Simulation summary

Crystal  Space group  Functional  Remark  Energy of mixing from Ca3GeO and Mg3GeO in the Imma structure [meV/atom]
Ca5 Ge2 Mg1 O2  Imm2  LDA  doubtful: the cell and its end members may not have kept one structure  4.156
Ca1 Ge2 Mg5 O2  Imm2  HISS  -  34.02